| crystal | space group | theory | remark | magnetic moment per atom [μ_B/atom] |
|---|---|---|---|---|
| tetragonal FeCo4Zn5 | No. 123 | r2SCAN+rVV10 | - | 0.90 |
| trigonal Co6NiSn2Si2 | No. 156 | r2SCAN | - | 0.56 |
| cubic Mn3Pb | No. 221 | r2SCAN | not the ground state | 3.01 |
| Sc6MnZnN2 | R32 | M06-SX | - | 0.49 |